{"formula": "monoclinic VO(SeO3)F", "sg": "P21, No. 4", "xc": "r2SCAN+rVV10", "calculated direct gap Eg^dir [eV]": 1.89}
{"formula": "trigonal V5S6", "sg": "P-31c, No. 163", "xc": "HSE06", "calculated direct gap Eg^dir [eV]": 0.77}
{"formula": "rutile GeO2", "sg": "P42/mnm, No. 136", "observed": "band gap 4.6 eV (rutile)", "xc": "HSE06", "calculated direct gap Eg^dir [eV]": 3.66}
{"formula": "NaAc3CdO6", "sg": "R3m", "xc": "HSE06", "calculated direct gap Eg^dir [eV]": 2.96}
{"formula": "AgAlPo2", "sg": "I-42d", "xc": "HSE06", "calculated direct gap Eg^dir [eV]": 0.59}
{"formula": "triclinic ZnSn3O7", "sg": "P-1, No. 2", "xc": "HSE06", "calculated direct gap Eg^dir [eV]": 2.92, "calculated band gap including spin-orbit coupling [eV]": 2.87}
{"formula": "cubic KBiO3", "sg": "Pn-3, No. 201", "observed": "KBiO3 (phase not stated): band gap 2.04 eV", "xc": "HSE06", "calculated direct gap Eg^dir [eV]": 2.23, "calculated band gap including spin-orbit coupling [eV]": 2.18, "ρ [g/cm³]": 5.88, "signed distance to the hull of all other phases (positive above) [meV/atom]": 14}
{"formula": "orthorhombic KC3ON4H", "sg": "Fdd2, No. 43", "xc": "HSE06", "calculated direct gap Eg^dir [eV]": 3.99}
{"formula": "tetragonal Ag2CuTaTe4", "sg": "P-42m, No. 111", "xc": "HSE06", "calculated direct gap Eg^dir [eV]": 2.26}
{"formula": "monoclinic Cs2Zn2HfSeS4", "sg": "C2/c, No. 15", "xc": "HSE06", "calculated direct gap Eg^dir [eV]": 1.46, "calculated band gap including spin-orbit coupling [eV]": 1.44}
{"formula": "tetragonal Co3WN4", "sg": "I-42m, No. 121", "xc": "r²SCAN", "calculated direct gap Eg^dir [eV]": 0.31}
{"formula": "MgGa2Te4", "sg": "I-4", "xc": "HSE06", "calculated direct gap Eg^dir [eV]": 2.37, "ρ [g/cm³]": 4.89, "signed distance to the hull of all other phases (positive above) [meV/atom]": -10}
{"formula": "perovskite HgTiO3", "sg": "R-3c, No. 167", "xc": "HSE06", "calculated direct gap Eg^dir [eV]": 2.79}
{"formula": "triclinic La4Mo6O23Te", "sg": "P1, No. 1", "xc": "r2SCANh", "calculated direct gap Eg^dir [eV]": 2.70, "calculated band gap including spin-orbit coupling [eV]": 2.61, "ρ [g/cm³]": 5.06, "signed distance to the hull of all other phases (positive above) [meV/atom]": 58}
{"formula": "orthorhombic Nb2O5", "sg": "Pbam, No. 55", "observed": "Nb2O5 (orthorhombic, Pbam): band gap 3.5 eV", "xc": "HSE06", "calculated direct gap Eg^dir [eV]": 3.07}
{"formula": "tetragonal RhNbO4", "sg": "P-421m, No. 113", "xc": "HSE06", "calculated direct gap Eg^dir [eV]": 2.86, "calculated band gap including spin-orbit coupling [eV]": 2.71}